Calculated properties

| crystal | symmetry | system | theory | remark | result |
|---|---|---|---|---|---|
| orthorhombic BiIn3Se2Te4 | Imm2, orthorhombic | - | SCAN | - | theoretical bandgap energy 0.0 eV |
| rhombohedral Bi2ITe | R-3m, rhombohedral | - | HSE06+D3(BJ) | doubtful: the step to a band edge, which was taken from another method's bands, may not hold here | theoretical minimum direct band gap 0.211 eV |
| tetragonal Cu2ZnSnS4 (CZTS) | I-42m, tetragonal | +2.25% shear deformation between [110] and [001] | DFT-r2SCAN | - | theoretical bandgap energy 0.3 eV |
| pyrite-type CdS2 | - | uniaxial [111] strain of +3% | PET-OMat-S (machine-learned potential) | - | average volume per atom 22 Å^3/atom |